(041) TbMn$_{4}$Si$_{2}$ surface in Cmmm | r2SCAN | surface energy per unit area: 1.52 J/m^2
(011) Sr$_{3}$Pt$_{4}$Cd$_{7}$ surface in Immm | r2SCAN | surface energy per unit area: 0.66 J/m^2
Ga4GeSb2Se in I-42m, (101) surface | r2SCAN | surface energy per unit area: 0.60 J/m^2
Cl6Li2U in P-31m, No. 162, (0001) face | r2SCAN | surface energy per unit area: 0.10 J/m^2
(103) MgSb surface in P4/nmm | r2SCAN | surface energy per unit area: 0.27 J/m^2
(111) Sc$_{4}$MgZn$_{5}$ surface in P4/mmm | r2SCAN | surface energy per unit area: 1.37 J/m^2
(10-11) Pd$_{2}$InTe surface in P-6m2 | r2SCAN | surface energy per unit area: 0.70 J/m^2
(100) Li$_{3}$Zn$_{3}$Ti$_{6}$O$_{16}$ surface in P2$_{1}$ | r2SCAN | surface energy per unit area: 1.05 J/m^2